Calculations on SrCu2Al3 [Cmcm] with r2SCAN meta-GGA yield an unscreened Drude ħω_p of 3.21 eV, a minimum Drude plasma frequency over polarization directions of 2.20 eV, a lowest plasmon energy ħω_pl of 13.25 eV, a solar absorptance at zero transmittance of 42 %, a fraction of daylight transmitted by a 10-nm-thick film of 17 % and a spectral width of the hyperbolic regime of 0.00 eV. Calculations on D019 TiCo$_3$ with r2SCAN meta-GGA yield an unscreened Drude ħω_p of 4.21 eV, a minimum Drude plasma frequency over polarization directions of 3.45 eV, a lowest plasmon energy ħω_pl of 12.20 eV, a solar absorptance at zero transmittance of 39 %, a fraction of daylight transmitted by a 10-nm-thick film of 10 % and a spectral width of the hyperbolic regime of 0.00 eV.